First-principles data

bilayer of GaSe-type GaInSe2 (Se-Ga-In-Se from the bottom) on GaSe-type GaInSe2 (Se-In-Ga-Se from the bottom) midway between AbbA BccB and AbbA CaaC stacking, sites labeled bottom to top, uppercase for anions and lowercase for cations by rev-vdW-DF2 (remark: not checked against measurements; sensitive to the choice of valence shells) → relative stacking energy (AbbA BccB set to zero) 18.00 meV per unit cell, d_int (distance between the layers' facing atomic planes) 3.262 Å
a bilayer of GaSe-type Ga2SeTe (Se-Ga-Ga-Te from the bottom) in AbbA AbbA stacking, sites lettered from the bottom, anions in capitals by rev-vdW-DF2 (remark: not checked against measurements; sensitive to the choice of valence shells) → relative stacking energy (AbbA BccB set to zero) 80.99 meV per unit cell, d_int (distance between the layers' facing atomic planes) 4.027 Å
bilayer of GaSe-type GaInTe2 (Te-Ga-In-Te from the bottom) in AbbA CaaC stacking, sites labeled bottom to top, uppercase for anions and lowercase for cations by r2SCAN+rVV10 (remark: not checked against measurements) → relative stacking energy (AbbA BccB set to zero) 3.59 meV per unit cell, electrostatic potential jump from the vacuum below to the vacuum above -207.1 mV, sheet density of electrons donated by the lower layer to the upper layer -1.21 ×10¹² cm⁻²
parallel bilayer of GaSe-type AlS on GaS midway between AbbA BccB and AbbA CaaC stacking, stacking notation starts at the bottom, capitals mark anions, common in-plane lattice imposed on the layers by LDA (remark: not checked against measurements) → relative stacking energy (AbbA BccB set to zero) 11.76 meV per unit cell, d_int (distance between the layers' facing atomic planes) 3.181 Å, electrostatic potential jump from the vacuum below to the vacuum above 30.9 mV
bilayer of GaSe-type In2SeTe (Te-In-In-Se from the bottom) on GaSe-type In2SeTe (Se-In-In-Te from the bottom) in AbbA AbbA stacking, sites labeled bottom to top, uppercase for anions and lowercase for cations by optB86b-vdW (remark: not checked against measurements; sensitive to the choice of valence shells) → relative stacking energy (AbbA BccB set to zero) 100.25 meV per unit cell, d_int (distance between the layers' facing atomic planes) 4.084 Å